compound	system	theory	remark	average ICOHP of the F-Si bonds for added F coordinated to 1 Si [eV]	ICOBI-derived mean bond order of F–Si bonds formed by added F having 1 Si in the first coordination shell
restructured a-Si₃N₄ bearing F and NH, with 3.4 HF nm⁻² adsorbed	surface unit cell of 1.16 nm²	r²SCAN+rVV10	a rebuilt layer, which a real surface needn't reach; from a provisional projection; one patch of a glass that a learned potential made	-8.88	0.65